{"compound": "ScIn₃S₆", "space_group": "I4₁md", "method": "r²SCAN+rVV10", "heat of formation [eV per atom]": -1.1}
{"compound": "Ca₆ZrO₈", "space_group": "Fm-3m", "system": "without spin polarization", "method": "r²SCAN", "average volume per atom [Å³/atom]": 14}